Simulation summary

TiHfPb2O6 (space group Pmm2, No. 25) by r2SCAN -> enthalpy of formation -2.64 eV/atom
Tl2BrCl (space group P4/mmm, No. 123) by PET-MAD-S 1.6 (machine-learned potential) -> enthalpy of formation -1.14 eV/atom
Bi2CSe (space group Cm) by AM05 (remark: doubtful: it includes the strain energy of another functional's geometry) -> enthalpy of formation 0.65 eV/atom
Nb2LiCsSe6 (space group R32, No. 155) by PBE (remark: doubtful: it includes the strain energy of another functional's geometry) -> enthalpy of formation -0.68 eV/atom
Rh2BaB2 (space group I4/mmm, No. 139) by PBE -> enthalpy of formation -0.49 eV/atom
CuNiFeCr (space group P4mm, No. 99) by optB86b-vdW -> enthalpy of formation 0.13 eV/atom
HgSnSeTe, two-dimensional (2D) nanosheet by WC (remark: doubtful: it includes the strain energy of another functional's geometry) -> enthalpy of formation -0.16 eV/atom
Ni2PdIrSi4 (space group Pm, No. 6) by revPBE (remark: doubtful: it includes the strain energy of another functional's geometry) -> enthalpy of formation -0.50 eV/atom
Co3ZrP2 (space group P6/mmm, No. 191) by PBE -> enthalpy of formation -0.73 eV/atom
VFe6AgO12 (space group P-1, No. 2) by PBE+U -> enthalpy of formation -1.57 eV/atom
Mo4S5Se3 (space group Pm, No. 6), Pm-type order, 25% pairs of dissimilar atoms by LDA -> enthalpy of formation -0.94 eV/atom
YLiSi (space group P-62m) by r2SCAN (remark: doubtful: it includes the strain energy of another functional's geometry) -> enthalpy of formation -0.68 eV/atom
LiNaCl2 (space group R-3m, No. 166) by LAK -> enthalpy of formation -2.14 eV/atom
TaSi3C2Ge2 (space group P3m1, No. 156) by rev-vdW-DF2 -> enthalpy of formation 0.16 eV/atom
Sn2GeSe3 (space group P-3m1) by PBE -> enthalpy of formation -0.36 eV/atom
MoVSe4 (space group P-6m2) by PBE+D3(BJ) -> enthalpy of formation -0.69 eV/atom
PtSTe (space group Cm, No. 8) by PBE+D3(BJ) -> enthalpy of formation -0.36 eV/atom
Pb2ZrTiO6 (space group Pmm2) by SCAN -> enthalpy of formation -2.65 eV/atom
ZrSeTe, two-dimensional (2D) nanosheet by PET-MAD-S 1.6 (machine-learned potential) -> enthalpy of formation -1.31 eV/atom
Ga2NP (space group Pmn21, No. 31) by PET-OMat-S (machine-learned potential) -> enthalpy of formation -0.26 eV/atom
CaSb2TiS6 (space group R3, No. 146) by r2SCAN (remark: doubtful: it includes the strain energy of another functional's geometry) -> enthalpy of formation -1.02 eV/atom
AgSrSeBr (space group P4/nmm, No. 129) by PBEsol -> enthalpy of formation -1.24 eV/atom
AlCoCuTa (space group P4mm, No. 99) by PBEsol -> enthalpy of formation -0.27 eV/atom
TaMoC2 (space group R-3m) by PBEsol -> enthalpy of formation -0.30 eV/atom
ZrHf2GeO8 (space group P2, No. 3) by r2SCAN -> enthalpy of formation -3.29 eV/atom
pyrite-type palladium diselenide, starting from the Pbca phase by PET-OMat-S (machine-learned potential) (remark: doubtful: it includes the strain energy of another functional's geometry) -> enthalpy of formation -0.26 eV/atom
Zr2P2S (space group P63/mmc, No. 194) by PBEsol -> enthalpy of formation -0.87 eV/atom
AlScN2 (space group Cm, No. 8) by PET-OMAD-S (machine-learned potential) -> enthalpy of formation -1.58 eV/atom
indium(II) telluride-I by PET-OMat-S (machine-learned potential) -> enthalpy of formation -0.31 eV/atom; vs experiment: formation enthalpy = -0.373 eV/atom (298 K)
In5Sc3N8 (space group P-42m) by PBEsol -> enthalpy of formation -0.65 eV/atom
NiCoFeSi6 (space group Imm2, No. 44) by r2SCAN (remark: doubtful: it includes the strain energy of another functional's geometry) -> enthalpy of formation -0.33 eV/atom
Eu2RhSi3 (space group P6/mmm) by PBE+U -> enthalpy of formation -0.62 eV/atom